First-principles data

## grattarolaite (Fe₃PO₇)
PBEsol results
remark: not the ground state
computed energy band gap: 0.34 eV

## DyPtBi in F-43m, No. 216
TPSS results
net magnetization: 1.62 Bohr magnetons per atom